Simulation summary

[LAK on r²SCAN geometries] In₂O₃ in the amorphous phase, O atom (bonded to 4 In; 3.36 Å from the defect) at an O vacancy (charge +2; the missing O was bonded to 4 In; nearest metals In at 2.4 Å, In at 2.4 Å, In at 2.4 Å, In at 2.5 Å and In at 3.1 Å) (remark: such values missed their lab check; a learned potential made the glass): ¹⁷O quadrupolar coupling constant C_Q = 2.21 MHz
[HSE06 on r²SCAN geometries] In-Ga-Zn oxide (amorphous, 4:2:3 metal atomic ratio), O atom (bonded to 1 In, 1 Ga and 1 Zn; 3.58 Å from the defect) at an O vacancy holding one H (charge -1; as H on metal; the missing O was bonded to 2 In and 2 Zn; nearest metals In at 1.7 Å, In at 2.1 Å, Zn at 2.3 Å, Zn at 2.3 Å and In at 3.2 Å) (remark: such values missed their lab check; a learned potential made the glass; metals trap two of the electrons, and in HSE06 such forms are almost never as stable as charge +1): ¹⁷O quadrupolar coupling constant C_Q = 5.23 MHz
[LAK on r²SCAN geometries] amorphous oxide of Ga and Zn in the atomic ratio 1:1, O atom (bonded to 1 Ga and 3 Zn; 3.87 Å from the defect) at an O vacancy holding one H (charge +1; as H on metal; the missing O was bonded to 1 Ga and 3 Zn; nearest metals Zn at 1.7 Å, Zn at 2.0 Å, Ga at 2.1 Å, Zn at 2.9 Å and Ga at 3.4 Å) (remark: such values missed their lab check; a learned potential made the glass): ¹⁷O quadrupolar coupling constant C_Q = -3.81 MHz
[LAK on r²SCAN geometries] In-Ga-Zn oxide (amorphous, 1:3:2 metal atomic ratio), O atom (bonded to 2 Ga and 1 Zn; 3.90 Å from the defect) at an O vacancy holding two H (charge 0; as two H on metals; the missing O was bonded to 2 Ga and 2 Zn; nearest metals Zn at 1.9 Å, Ga at 2.0 Å, Ga at 2.1 Å, Zn at 2.4 Å and Zn at 3.4 Å) (remark: such values missed their lab check; a learned potential made the glass): ¹⁷O quadrupolar coupling constant C_Q = 5.00 MHz
[LAK on r²SCAN geometries] amorphous Ga-Zn oxide (Ga:Zn = 2:1), O atom (bonded to 2 Ga and 2 Zn at 1.84 to 2.47 Å), defect-free, quenched sample 5 (remark: such values missed their lab check; a learned potential made the glass): ¹⁷O quadrupolar coupling constant C_Q = 2.97 MHz
[r²SCAN] amorphous In-Zn oxide (In:Zn = 1:5), O atom (bonded to 4 Zn; 2.79 Å from the defect) at interstitial H (charge -1; as H on metal; nearest metals Zn at 1.6 Å, Zn at 1.9 Å, Zn at 2.1 Å, Zn at 3.0 Å and Zn at 3.1 Å) (remark: such values missed their lab check; a learned potential made the glass; usually not the lowest form at this charge; the sign means little, as η is near 1): ¹⁷O quadrupolar coupling constant C_Q = 1.70 MHz, asymmetry parameter of the nuclear quadrupole interaction = 0.98
[LAK on r²SCAN geometries] In-Ga-Zn oxide (amorphous, 1:4:1 metal atomic ratio), O atom (bonded to 2 In, 1 Ga and 1 Zn at 1.85 to 2.34 Å), pristine, quenched model 5 (remark: such values missed their lab check; a learned potential made the glass): ¹⁷O quadrupolar coupling constant C_Q = 3.34 MHz
[HSE06 on r²SCAN geometries] In-Ga-Zn oxide (amorphous, 1:2:1 metal atomic ratio), O atom (bonded to 2 In and 2 Zn; 3.38 Å from the defect) at an O vacancy with one H 3.9 Å away (charge -1; as H on metal; the missing O was bonded to 1 In, 2 Ga and 1 Zn; the metals nearest to the vacant site are Ga at 1.8 Å, In at 2.0 Å, In at 2.2 Å, Zn at 2.5 Å and In at 3.2 Å) (remark: such values missed their lab check; a learned potential made the glass; the structure isn't a minimum in HSE06; metals trap two of the electrons, and in HSE06 such forms are almost never as stable as charge +1; the sign means little, as η is near 1): ¹⁷O quadrupolar coupling constant C_Q = -1.96 MHz
[LAK on r²SCAN geometries] amorphous oxide of Ga and Zn in the atomic ratio 5:1, O atom (of a hydroxyl; neighbours Ga at 1.92 Å (which has 4 O), Ga at 1.95 Å (5 O); H at 0.993 Å; 0.99 Å from the defect) at interstitial H (charge +1; as a hydroxyl; nearest metals Ga at 2.3 Å, Ga at 2.4 Å, Ga at 2.7 Å, Ga at 2.9 Å and Ga at 3.0 Å) (remark: such values missed their lab check; a learned potential made the glass): ¹⁷O quadrupolar coupling constant C_Q = 5.83 MHz, asymmetry parameter of the nuclear quadrupole interaction = 0.52
[r²SCAN] amorphous oxide of Ga and Zn in the atomic ratio 1:2, O atom (bonded to 2 Ga and 2 Zn; to 1 Ga and 2 Zn without the defect; 2.64 Å from the defect) at an O vacancy with one H 2.8 Å away (charge -1; as H on metal; the missing O was bonded to 3 Ga; the metals nearest to the vacant site are Ga at 1.5 Å, Ga at 1.6 Å, Ga at 2.5 Å, Zn at 3.3 Å and Zn at 3.7 Å) (remark: such values missed their lab check; a learned potential made the glass; metals trap two of the electrons, and in HSE06 such forms are almost never as stable as charge +1): ¹⁷O quadrupolar coupling constant C_Q = 3.24 MHz, asymmetry parameter of the nuclear quadrupole interaction = 0.43
[LAK on r²SCAN geometries] In-Ga-Zn oxide (amorphous, 10:1:1 metal atomic ratio), O atom (bonded to 4 In; 3.26 Å from the defect) at interstitial H (charge -1; as H on metal; nearest metals In at 1.8 Å, Zn at 2.7 Å, In at 2.9 Å, In at 3.3 Å and Ga at 3.3 Å) (remark: such values missed their lab check; a learned potential made the glass; the structure isn't a minimum in HSE06; usually not the lowest form at this charge): ¹⁷O quadrupolar coupling constant C_Q = 2.21 MHz
[LAK on r²SCAN geometries] In-Ga-Zn oxide (amorphous, 1:3:6 metal atomic ratio), O atom (bonded to 1 In and 3 Zn at 1.92 to 2.10 Å), pristine, quenched model 6 (remark: such values missed their lab check; a learned potential made the glass): ¹⁷O quadrupolar coupling constant C_Q = 2.68 MHz
[LAK on r²SCAN geometries] In-Ga-Zn oxide (amorphous, 3:2:1 metal atomic ratio), O atom (bonded to 2 In and 2 Ga at 1.93 to 2.47 Å), pristine, quenched model 7 (remark: such values missed their lab check; a learned potential made the glass): ¹⁷O quadrupolar coupling constant C_Q = -2.46 MHz
[LAK on r²SCAN geometries] amorphous oxide of In and Ga in the atomic ratio 1:2, O atom (bonded to 2 In and 1 Ga; 2.97 Å from the defect) at interstitial H (charge -1; as H on metal; nearest metals Ga at 1.7 Å, In at 2.1 Å, Ga at 2.5 Å, Ga at 3.1 Å and Ga at 3.4 Å) (remark: such values missed their lab check; a learned potential made the glass; usually not the lowest form at this charge): ¹⁷O quadrupolar coupling constant C_Q = 5.47 MHz
[r²SCAN with semicore states] amorphous oxide of In and Ga in the atomic ratio 3:1, O atom (bonded to 3 In and 1 Ga at 2.17 to 2.30 Å), pristine, quenched model 7 (remark: such values missed their lab check; a learned potential made the glass): ¹⁷O quadrupolar coupling constant C_Q = 4.10 MHz
[LAK on r²SCAN geometries] amorphous In-Ga oxide (In:Ga = 2:1), O atom (bonded to 2 In and 1 Ga; 2.89 Å from the defect) at an O vacancy (charge +2; the missing O was bonded to 3 In and 1 Ga; nearest metals Ga at 1.8 Å, In at 2.1 Å, In at 2.1 Å, In at 2.6 Å and Ga at 3.8 Å) (remark: such values missed their lab check; a learned potential made the glass; includes a lasting rearrangement of the glass; the sign means little, as η is near 1): ¹⁷O quadrupolar coupling constant C_Q = -4.52 MHz